When MgCd2Te3 in C2 (+4.5% shear strain between [100] and [010]) is calculated with TASK, the mean electron mass is 0.14 m_e.

We ran GGA-PBEsol on Rb3BiAs6Se12 in P-3 and found that its mean electron mass is 0.29 m_e.

When wurtzite-kesterite CZSiS (under uniaxial strain of -0.5% in the [100] direction) is calculated with GGA-PBEsol, the mean electron mass is 0.21 m_e.

We ran r²SCAN on CdPb₄Se₅ in #139 (+1% (110) biaxial strain) and found that its mean electron mass is 0.22 m_e.

We ran r2SCAN+rVV10 on alpha-tungsten(VI) chloride (pressure: 4.5 GPa) (remark: doubtful) and found that its mean electron mass is 0.98 m_e.

We ran GLLB-SC on ScGe₃O₆H₃ in #160 (pressure: 1.5 GPa) and found that its mean electron mass is 0.88 m_e.

When C₈H₁₆N₂O₈S₂ in #2 (under uniaxial strain of -1% in the [001] direction) is calculated with HSE06+D3 (remark: doubtful), the mean electron mass is 3.73 m_e.

When sulphur (S) in #154 (pressure: 1.5 GPa) is calculated with rev-vdW-DF2, the mean electron mass is 0.50 m_e.

We ran PBEsol+D3(BJ) on Au2MgSiS3Se in Cm and found that its mean electron mass is 0.44 m_e.

When C18H10Cl2O2S2 in P-1 (-0.75% uniaxial strain along [100]) is calculated with rVV10 (remark: doubtful), the mean electron mass is 5.49 m_e.

When ordered K₀.₇₅Na₀.₂₅NbO₃ in #229 is calculated with GGA-PBEsol, the mean electron mass is 0.38 m_e.

We ran vdW-DF3-opt1 on strontium trisulfide (SrS₃) in #41 (+2.4% biaxial strain in (001), no Poisson relaxation) and found that its mean electron mass is 0.73 m_e.

When C12H4Cl4S4 in P21/c (at 4 GPa) is calculated with DFT-LDA (remark: doubtful), the mean electron mass is 6.06 m_e.

When Nb₂Sn₃S₁₀ in #12 (shear strain of +3% between the [010] and [100] directions) is calculated with optB88-vdW, the mean electron mass is 0.91 m_e.

When PF3 in Ama2 (at 8 GPa) is calculated with SG4 (remark: doubtful), the mean electron mass is 2.16 m_e.

When barium platinate (BaPtO₃) in #194 (lattice parameters set to BaNiO₃ values) is calculated with TPSS (remark: doubtful: the gap is so narrow that the bands may be inverted), the mean electron mass is 0.91 m_e.